Computed values

Al6TiSc (P-6m2); GGA-PBEsol; near-Fermi-level density of states (DOS, window half-width ≈ 0.2 eV): 0.449 states/eV per atom
SiGeO4 (P1), +1% biaxial strain in the (100) plane, other dimensions held; GGA-PBEsol; total energy per atom referenced to zero strain: 0.630 meV per atom; average in-plane stress (tensile positive): 0.762 GPa
AuBr3 (P-1), at 4.5 GPa; r2SCAN+D3(BJ) (remark: without LO-TO splitting); maximum zone-center phonon frequency (no LO-TO splitting): 258 cm⁻¹
HfNa2I6 (R-3); r²SCAN; directionally averaged hole effective mass (harmonic mean): 0.656 mₑ
Sc2InN3 (P-3m1), -0.5% uniaxial strain along [0001]; GGA-PBEsol (remark: without LO-TO splitting); maximum zone-center phonon frequency (no LO-TO splitting): 617 cm⁻¹
GaAlNAs (R3m), on the lattice of GaAlNP; rVV10; near-Fermi-level density of states (DOS, window half-width ≈ 0.2 eV): 0.119 states/eV per atom
CdO (Fm-3m), (110) biaxial strain, ε = -0.75%; r²SCAN (remark: doubtful: the gap is so narrow that the bands may be crossed or inverted); calculated minimum direct band gap: 1.444 eV [experimental value: unstrained CdO (rock salt, Fm-3m): smallest direct gap 2.3 eV]
Rh2MgCaC2 (Fmmm); r²SCAN; wavenumber of the lowest-lying optical phonon at the Brillouin zone centre (negative if imaginary): 17.36 cm⁻¹
RhLa2 (R-3m), (0001) biaxial strain, ε = -1.6%; r²SCAN; wavenumber of the lowest-lying optical phonon at the Brillouin zone centre (negative if imaginary): 60.78 cm⁻¹
AlGaB2N4 (Pm), (010) biaxial strain, ε = +1.5%; r²SCAN; longest N–neighbour distance in the first coordination sphere: 1.685 Å; strain perpendicular to the (010) plane: -0.616 %
PdPtZr6 (Pm-3); r2SCAN+SOC; mean atomic volume: 20.3 A^3/atom
TlBiS2 (R3m); evGW0@r2SCAN; calculated band gap: 1.30 eV [experimental value: TlBiS2 (R-3m): band gap 0.4 eV]
In3GaAs4 (P2/m); PET-OMAD-S (machine-learned potential); wavenumber of the lowest-lying optical phonon at the Brillouin zone centre (negative if imaginary): 16.76 cm⁻¹
NaHS (P21/m); HSE; calculated band gap: 4.38 eV
ZnLiCsO2 (I-4m2); GGA-PBEsol; B0: 56 GPa
Li3Ga (Fm-3m), -3.6% biaxial strain in the (110) plane; LDA (remark: without LO-TO splitting); maximum zone-center phonon frequency (no LO-TO splitting): 454 cm⁻¹
Co8Lu3Yb (P-4m2); PBEsol+SOC (remark: 4f levels left out); calculated band gap: 0.00 eV
ScY2ZnN (P4/mmm); optB86b-vdW; near-Fermi-level density of states (DOS, window half-width ≈ 0.4 eV): 0.667 states/eV per atom
Ca2RbO6At (R-3); LDA; E_form: -2.02 eV/atom
Nb3TaAs4 (C2); GGA-PBEsol; mean atomic volume: 17.1 A^3/atom
TaNbSiGe (Pmm2); GGA-PBEsol; νH: 0.361; polycrystalline longitudinal sound velocity: 5.121 km/s; isotropic aggregate VS: 2.388 km/s; θD from the mean sound velocity: 317.0 K
Hf3ScN2S2 (P3m1); optB86b-vdW; mean atomic volume: 14.2 A^3/atom
Zn2La2PSbO2 (P4mm), +3% [100] uniaxial strain, lateral dimensions fixed; GGA-PBEsol; total energy per atom referenced to zero strain: 7.729 meV per atom; uniaxial stress (tension positive): 4.145 GPa
hexagonal WSi2 (P6222), -0.8% uniaxial strain along [11-20]; M06-HF; calculated minimum direct band gap: 5.815 eV
Cd3ZnIr2Sr2 (Pm); r²SCAN; mean nearest-neighbour (NN) distance of zinc for a coordination number of 6: 2.693 Å; mean nearest-neighbour (NN) distance of cadmium for a coordination number of 6: 2.831 Å
A15 Nb3Ge (Pm-3n), uniaxial [110] strain of +1.5%; TM; near-Fermi-level density of states (DOS, window half-width ≈ 0.2 eV): 1.346 states/eV per atom; total energy per atom referenced to zero strain: 1.079 meV per atom; uniaxial stress (tension positive): 2.366 GPa
Sr2ThAg2S5 (C2/m); r2SCAN+D4; directionally averaged hole effective mass (harmonic mean): 0.847 mₑ
BiLi2RbBr3Cl3 (P1), (100) biaxial strain, ε = -1%; GGA-PBEsol; mean atomic volume: 31.0 A^3/atom
Pt2CdGa (P4/mmm); mBEEF (remark: doubtful); average band velocity magnitude at EF: 7.931 10⁵ m/s
BaNaN (I4mm); HSE; mean atomic volume: 20.6 A^3/atom
Ga5Zn3 (R-3m); AM05 (remark: doubtful: it includes the strain energy of another functional's geometry); E_form: 0.04 eV/atom
Al2La2Sc (Cmmm); GGA-PBEsol; wavenumber of the lowest-lying optical phonon at the Brillouin zone centre (negative if imaginary): 77.87 cm⁻¹